{"formula": "amorphous InGaZnO4 (cooled at 270 K/ps)", "case": "Ga atom (bonded to 4 O; 3.14 Å from the defect) at an O vacancy holding one H (charge +1; as H on metal; the missing O was bonded to 1 In, 1 Ga and 2 Zn; nearest metals Zn at 1.6 Å, In at 2.2 Å, Zn at 2.6 Å, Ga at 3.1 Å and In at 3.4 Å)", "xc": "DFT-r2SCAN", "remark": "such values missed their lab check; a learned potential made the glass; includes a lasting rearrangement of the glass", "gallium-71 quadrupolar coupling C_Q [MHz]": -23.6, "η (EFG)": 0.43}
{"formula": "a-SiO₂ (4.1 OH/nm²)", "case": "reaction Mo(cht)(CO)3 → Mo(cht)(CO)2* + CO (Mo(cht)(CO)3 = tricarbonyl(cycloheptatriene)molybdenum) at a full inhibitor layer of acetic acid (bound by AcOH + OH* → C2H3O2* + H2O; 3.4 per nm²), slab cell with a surface area of 1.45 nm²", "xc": "r2SCAN+rVV10", "remark": "not checked against measurements; a spectator ligand has slipped on or left its metal; a structure isn't fully relaxed; from a constrained structure, not a true saddle; one patch of a glass that a learned potential made; the slab has a lower form", "transition-state energy relative to the separated reactants [eV]": 1.58, "activation barrier from the adsorbed state [eV]": 2.34, "increase in TS energy caused by the inhibitor, relative to the uninhibited surface, each at its best site [eV]": 0.90}